First-principles data

ωB97X-D3(BJ) run on reactant complex of the gas-phase reaction MoO2Br2 + cyclo[NHSiH2NHSiH2] → MoO(cyclo[NSiH2NHSiH2])(OH)Br2, singlet; second reactant: a molecular model of a silazane ring of two Si; surface modeled: silicon nitride finished: Σq_Hirshfeld (atoms of reactant 1) = -0.20 e